DFT results

amorphous phase of InGaZnO4 (270 K/ps quench), Ga atom (bonded to 4 O; 3.79 Å from the defect) at an O vacancy holding one H (charge -1; as H on metal; the missing O was bonded to 2 In, 1 Ga and 1 Zn; nearest metals In at 1.9 Å, Ga at 1.9 Å, Zn at 2.0 Å, In at 2.7 Å and Ga at 3.6 Å)
functional: r2SCAN meta-GGA
remark: not checked against measurements; a learned potential made the glass; it may ionize in a larger cell; metals trap two of the electrons, and in HSE06 such forms are almost never as stable as charge +1; without the cell's charged background, about 0.2 eV higher per unit of positive charge; with the core hole its sign may differ
initial-state gallium 1s core-electron binding energy minus its mean value in the film without defects: 0.08 eV
initial-state Ga 1s core-level binding energy shift relative to the same atom in the defect-free structure: 0.12 eV

single In atom on a free-standing 1H-MoS2 sheet one layer thick, with one S vacancy on its upper face, stretched 4% biaxially, saddle-point geometry for through-sheet diffusion
functional: r2SCAN+rVV10
h above the central plane of the sheet: -2.24 Å
Bader charge of In: 0.77 e
m_Hirshfeld(In): 0.15 Bohr magnetons
N↑ − N↓: 1 Bohr magnetons
nearest-neighbor In–S distance: 2.41 Å
nearest-neighbor In–Mo distance: 2.69 Å

C (Fd-3m), point defect Mo_C, q = +1, S = 1/2, no scattering by free electrons or holes
functional: HSE06 (partly with r2SCAN force constants) + T-matrix and Boltzmann transport
remark: the same calculation in r2SCAN missed its lab check on dopants that give free carriers; leaves out scattering by the defect's spin or reorientation; rough, as it's largely extrapolated to long waves; rough, as its electronic state depends on the k-points
lattice part of the thermal conductivity at 300 K with 1 × 10²¹ defects per cm³: 61.5 W/m·K

SiOCN (amorphous, 11 at% H, model formula Si40O40N18C10H14), one Ar atom, at the bottleneck of one simulation cell, in a ring of 11 Si, 2 C, 2 N and 7 O atoms, centered 2.28 Å from the nearest atom of the unperturbed glass, shortest contact Ar–H 2.42 Å
functional: r2SCAN+rVV10
remark: not checked against measurements; the glass is a bond-switching model
bottleneck energy of the easiest permeation path through the glass, relative to the permeant in vacuum: 0.28 eV
diffusion activation energy E_D (maximum along the most favourable pathway through the glass, measured from the most stable site): 0.55 eV
change in the permeation barrier due to zero-point motion: 0.02 eV

Hf(OMe)4 adsorbed on β-Si3N4(0001) with 6.0 F and 6.0 NH per nm², molecular adsorbate, areal density 0.67 nm⁻²
functional: RPBE-D3//r2SCAN+rVV10
remark: not checked against measurements; counts from the monomer, though the vapour can be largely dimers; at best metastable, as a reacted form is lower in r2SCAN+rVV10
E_slab+ads − E_slab − E_ads,free: -0.70 eV

(3-aminopropyl)triethoxysilane adsorbed on bare Mo(110), molecular adsorbate, areal density 0.65 nm⁻²
functional: r2SCAN+rVV10
remark: this method missed its lab check
E_slab+ads − E_slab − E_ads,free: -2.80 eV

TiN(001)/m-ZrO2(010)/TiN(001) (+5.5 O/nm²), Ti atom (bonded to 5 N at 2.00 to 2.38 Å, 1 O at 2.20 Å and 1 Cl at 2.39 Å; bonded to the added Cl; in the electrode's outer plane) at Cl on O's site (2.1 Å into the monoclinic ZrO2(010) from the electrode's outer plane) in a stack
functional: r2SCAN meta-GGA
remark: one small model of the interface
ground-state Bader charge of Ti: 2.01 e

amorphous In-Zn oxide (In:Zn = 1:3), O atom (bonded to 2 In and 2 Zn; 2.92 Å from the defect) at an O vacancy holding two H (charge +2; as one H on metal and a hydroxyl; the missing O was bonded to 3 In and 1 Zn; nearest metals Zn at 2.1 Å, In at 2.1 Å, In at 2.2 Å, In at 2.7 Å and Zn at 2.8 Å)
functional: HSE06 on r2SCAN geometries
remark: such values missed their lab check; a learned potential made the glass
C_Q(¹⁷O): 3.18 MHz

anatase (TiO2), Mn hopping between interstitial positions, path: the lowest for long-range travel, charge +3
functional: r2SCAN meta-GGA
remark: not checked against measurements
diffusion energy barrier: 0.96 eV
migration volume (positive if pressure raises the barrier): 1.6 Å3

Si-I, B_Si-Li_i, charge 0, C3v symmetry, local vibrational mode: the 2nd highest of 2, 2-fold degenerate
functional: r2SCAN meta-GGA
Δω_harm (¹¹B→¹⁰B at defect B): 20.4 cm⁻¹

W (Im-3m), Ru on W's site at the 1/2⟨111⟩ 71° mixed dislocation, Burgers vector 1/2⟨111⟩, line along ⟨111⟩, glide plane (110), one defect per 8.2 Å of line
functional: GGA-PBEsol
nearest-neighbor distance of Ru in the bulk: 2.74 Å
Lowdin charge of Ru, bulk: 0.20 e

gas-phase ion-pair formation e⁻ + SiH(OMe) → Si(OMe)⁺ + H⁻ + e⁻
functional: PBE0-D3(BJ)//ωB97X-D3(BJ)
remark: not checked against measurements
thermochemical threshold E_th(0 K): 8.78 eV

one iridium atom on an unsupported 1H-phase WSe2 monolayer with one selenium vacancy on the upper side, as adsorbed, incident from above
functional: r2SCAN+rVV10
Bader charge of Ir: -0.56 e
m_Hirshfeld(Ir): 0.55 Bohr magnetons
N↑ − N↓: 1 Bohr magnetons
nearest-neighbor Ir–W distance: 2.50 Å

model native oxide of W: a-WO3, 4.1 OH nm⁻², tricarbonyl(trimethylenemethane)ruthenium adsorbed on a full inhibitor layer of acetic acid (bound by AcOH + OH* → C2H3O2* + H2O; 3.4 per nm²), supercell area 1.46 nm², p_gas = 10 Pa
functional: transition-state theory on optB88-vdW//r2SCAN+rVV10
remark: not checked against measurements; one patch of a glass that a learned potential made; with estimated vibrations
lg θ_eq for molecular adsorption at 250 °C, with no reactions considered: -6.2

bulk CoCl2 (R-3m), etch reaction CoCl2(s) + 2 pyridine(g) → CoCl2(py)2(g) (py = pyridine)
functional: RPBE//r2SCAN+rVV10
remark: only r2SCAN+rVV10 has a lab check's verdict
energy of the overall reaction per atom removed: -0.96 eV

3C-SiC (F-43m), point defect Mg_i, 1×10²⁰ cm⁻³ of defects in the +2 charge state, neglecting phonon-carrier scattering
functional: r2SCAN + T-matrix and Boltzmann transport
remark: this method missed its lab check on dopants that give free carriers; the defect's scattering is probably a little low; may not be converged in the phonon mesh
κ_ph at T = 200 K: 447 W/m·K
κ_ph at T = 400 K: 208 W/m·K
κ_ph at T = 600 K: 141 W/m·K

reaction in water in which the HO2⁻ anion oxidizes the Si–H bond of SiH3-H, 3 extra explicit H2O, [etchant] = 1 M, multistep oxidation pathway
functional: PBE0-D3(BJ)/SMD//B3LYP-D4
remark: this method missed its lab check; the change with temperature is unreliable
log₁₀(k_TST/s⁻¹) per bond (80 °C, [etchant] = 1 M): 1.8

unimolecular decomposition of TiOI2(g) to TiOI(g) and I(g)
functional: PBE0-D3(BJ)//ωB97X-D3(BJ)
remark: not checked against measurements
energy required to break the bond at T = 0 K: 2.99 eV

C2H6 on clean Cu(111), molecular adsorbate, areal density 1.14 nm⁻²
functional: r2SCAN+rVV10
closest nonbonded contact between adsorbate H and surface Cu: 2.39 Å
largest adsorption-induced change in C-H bond length: 0.009 Å
maximum change in C–C bond length upon adsorption: -0.003 Å

Pt3Ge2 (Cmcm), r2SCAN-relaxed structure, a < c < b
functional: r2SCAN+SOC + Boltzmann transport with a constant mean free path
remark: the same calculation in r2SCAN missed its lab check
apparent charge-carrier density from the modulus of the mean Hall constant at 295 K: 8.91 ×10²² cm⁻³
Hall mobility μ_H at 295 K per nanometer of mean free path: 0.504 cm²/(V s)

reaction Ti(CH3CH(CH3)O)2* → Ti(CH3CH(CH3)O)(CH3C(CH3)O)* + H* on Al-terminated Al3Ti(110)
functional: rev-vdW-DF2
remark: this method puts whole depositions too far uphill; the program warned about an electronic state
reaction energy at infinite separation of the adsorbed species: 0.65 eV

CH3N(CH)CH3 adsorbed on Al/Co-terminated CoAl(110)
functional: RPBE//rev-vdW-DF2
remark: the same calculation in rev-vdW-DF2 missed its lab check; some starts fell apart, so it may be short-lived
reaction energy to form it from the gases CH4, NH3 and H2: 3.90 eV

neutral Ag atom interacting with a neutral Cs atom in vacuum, lowest-energy spin-unrestricted solution found
functional: scalar-relativistic r2SCAN
⟨S²⟩ at 2.4 Å: 0.00
⟨S²⟩ at 2.6 Å: 0.00

N vacancy close to the interface between SiO2 and the underlying Si3N4, within a-Si3N4, 1.8 Å beyond interface 1, first shell of 3 Si
functional: HISS
remark: one site in one model; the defect moves or rebonds away from this site; the same calculation in HSE06 missed its lab check
thermodynamic transition level ε(+1/-1) relative to the valence band maximum of amorphous Si3N4: 3.01 eV